DFT results

The vacancy–beryllium complex (V_Ga–Be_Ga) in wurtzite GaN (P63mc, hexagonal) was studied in r2SCAN (remark: Be_Ga–v_Ga(-4) may not be converged; Be_Ga–v_Ga can rearrange into a lower defect), where its (-3/-4) defect level above the top of the valence band equals 2.60 eV.